diffusion of the pair of substitutional S and a vacancy on Al sites along the Σ5 (310)[001] symmetric tilt grain boundary in CsCl-type RuAl
functional: r²SCAN
remark: not checked against measurements; a lower path may exist
migration barrier along [001]: 1.75 eV

Cu in Fm-3m, vacancy-mediated Sc diffusion, occupying the Cu lattice site, associated with a missing Cu atom
functional: PBEsol on r2SCAN geometries
remark: not checked against measurements
3D migration barrier: 0.75 eV
energy of the highest solute–vacancy exchange transition state above the lowest-energy solute–vacancy pair: 0.23 eV
solute–vacancy binding energy (positive = attractive): 0.28 eV